Computed values

[r2SCAN] MnCoGa in No. 107: lowest q = 0 optical phonon frequency ν_opt (minus sign if imaginary) = 198.6 cm⁻¹
[MACE-MPA-0 (machine-learned potential)] ordered Hg0.25Zn0.75S in No. 8, pressurized to 0.5 GPa: lowest q = 0 optical phonon frequency ν_opt (minus sign if imaginary) = 37.83 cm⁻¹
[PBEsol] SrCaHgF6 in No. 44: lowest q = 0 optical phonon frequency ν_opt (minus sign if imaginary) = 80.64 cm⁻¹, ε∞ (isotropic average) = 2.715, n_avg (long-wavelength limit, mean over directions) = 1.648
[r2SCAN] Ca4AsSbO in I4mm: lowest q = 0 optical phonon frequency ν_opt (minus sign if imaginary) = 90.82 cm⁻¹
[r²SCAN+rVV10] SnGe2Sb2Te6 in No. 160, pressurized to 2 GPa: lowest q = 0 optical phonon frequency ν_opt (minus sign if imaginary) = 30.40 cm⁻¹
[HSE12s] MgSc2O in No. 166: lowest q = 0 optical phonon frequency ν_opt (minus sign if imaginary) = 139.5 cm⁻¹
[PET-OMAD-S (machine-learned potential)] WVSiGe in Pmm2: lowest q = 0 optical phonon frequency ν_opt (minus sign if imaginary) = 100.4 cm⁻¹
[MACE-MPA-0 (machine-learned potential)] tungsten(III) chloride (WCl3) in No. 167: lowest q = 0 optical phonon frequency ν_opt (minus sign if imaginary) = 103.9 cm⁻¹
[r2SCAN] MgZn5S3Se3 in No. 156, +2.4% biaxial (0001) strain at constant perpendicular cell length: lowest q = 0 optical phonon frequency ν_opt (minus sign if imaginary) = 34.40 cm⁻¹, ε∞ (isotropic average) = 5.527, n_avg (long-wavelength limit, mean over directions) = 2.351, signed birefringence (nε − nω) = -0.034
[LDA] AgNCO in No. 63, +1.6% (010) biaxial strain (remark: doubtful: it relaxed to a cell whose proportions differ from the given one's by over 8%): lowest q = 0 optical phonon frequency ν_opt (minus sign if imaginary) = 22.05 cm⁻¹
[PBEsol] CsK4H5 in C2/m, -1.5% biaxial strain in the (001) plane, other dimensions held: lowest q = 0 optical phonon frequency ν_opt (minus sign if imaginary) = 47.30 cm⁻¹, ε∞ (isotropic average) = 3.006, n_avg (long-wavelength limit, mean over directions) = 1.734
[MACE-MPA-0 (machine-learned potential)] TaCoRh2 in No. 123: lowest q = 0 optical phonon frequency ν_opt (minus sign if imaginary) = 109.8 cm⁻¹
[SevenNet-l3i5 (machine-learned potential)] Ta2W2Mo in No. 107, uniaxially strained by +1% along [100]: lowest q = 0 optical phonon frequency ν_opt (minus sign if imaginary) = 82.75 cm⁻¹
[r2SCAN] nickel trifluoride (NiF3) in No. 221, in the unit cell of TiF3 (remark: doubtful): lowest q = 0 optical phonon frequency ν_opt (minus sign if imaginary) = 163.6 cm⁻¹
[HSEsol] NbIrCo2 in No. 123: lowest q = 0 optical phonon frequency ν_opt (minus sign if imaginary) = 161.2 cm⁻¹
[PET-OMat-S (machine-learned potential)] tetragonal SiS2 in I-42d, -1.6% biaxial strain in the (001) plane: lowest q = 0 optical phonon frequency ν_opt (minus sign if imaginary) = 110.7 cm⁻¹, κl,avg (300 K) = 11.09 W/mK, phonon thermal conductivity perpendicular to the c-axis at 300 K = 10.14 W/mK, c-axis lattice thermal conductivity at 300 K = 12.99 W/mK, average κL at 300 K (isotopically pure) = 11.24 W/mK